CoCu3 (#65) was studied in optPBE-vdW, where its density of states within about 0.2 eV of the Fermi level equals 0.671 states/eV per atom, its mean Fermi velocity equals 3.499 10⁵ m/s, its spin polarisation near the Fermi level equals -45.02 %, its largest spin moment on one atom equals 1.273 μB and its orbital moment of the most magnetic element equals 0.086 μB.
Within GGA-PBEsol, TaIr3Ga2 (P4/mmm) (at 5 GPa) is found to have a density of states within about 0.2 eV of the Fermi level of 0.270 states/eV per atom, a shear modulus (Hill average) of 122.7 GPa, a Young's modulus (Hill average) of 322.8 GPa, an elastic constant C11 of 486.1 GPa, an elastic constant C12 of 166.7 GPa and an elastic constant C13 of 226.2 GPa.
RuTi3 (#225) (at a pressure of 10 GPa) was studied in r²SCAN+SOC, where its density of states within about 0.2 eV of the Fermi level equals 0.751 states/eV per atom, its largest spin moment on one atom equals 1.217 μB and its largest orbital moment on one atom, in size equals 0.020 μB.
CuGa3Zr2 (#166) was studied in mBEEF, where its density of states within about 0.2 eV of the Fermi level equals 0.534 states/eV per atom.
Within HLE17, Pt5Cu (P-62m) is found to have a density of states within about 0.2 eV of the Fermi level of 1.605 states/eV per atom.
Within r²SCAN, KO6Ru2Sc (#123) (at a pressure of 6 GPa) is found to have a density of states within about 0.2 eV of the Fermi level of 0.503 states/eV per atom.
HfTi2Mo2N5 (R-3m) was studied in GGA-PBEsol, where its density of states within about 0.2 eV of the Fermi level equals 0.531 states/eV per atom.
IrV5 (#65) (at a pressure of 4 GPa) was studied in vdW-DF-C09, where its density of states within about 0.2 eV of the Fermi level equals 0.769 states/eV per atom.
Within r²SCAN, CdPd5Sb (#123) (in the Pd5InSb lattice) is found to have a density of states within about 0.2 eV of the Fermi level of 0.324 states/eV per atom.
Within HISS, ordered HfCuSn0.5Si0.5As (#115) is found to have a density of states within about 0.2 eV of the Fermi level of 0.101 states/eV per atom.
Within SG4, body-centered cubic Mo (under uniaxial strain of +2.4% in the [001] direction, other dimensions fixed) is found to have a density of states within about 0.2 eV of the Fermi level of 0.620 states/eV per atom, a mean Fermi velocity of 7.813 10⁵ m/s and a uniaxial stress, positive in tension of 11.24 GPa.
Within r²SCAN, CHf2Zn (#63) is found to have a density of states within about 0.2 eV of the Fermi level of 0.374 states/eV per atom.
Within HISS, AuGa (#62) (remark: doubtful: it relaxed to a cell whose proportions differ from the given one's by over 8%) is found to have a density of states within about 0.2 eV of the Fermi level of 0.239 states/eV per atom.
C3HfNb2W (#160) (at a pressure of 1.5 GPa) was studied in r²SCAN, where its density of states within about 0.2 eV of the Fermi level equals 0.348 states/eV per atom.
Within TM, InPbSb (#186) (in the InSnSb lattice) is found to have a density of states within about 0.2 eV of the Fermi level of 0.386 states/eV per atom.
HfIrSn (P-62m) was studied in GGA-PBEsol, where its density of states within about 0.2 eV of the Fermi level equals 0.190 states/eV per atom.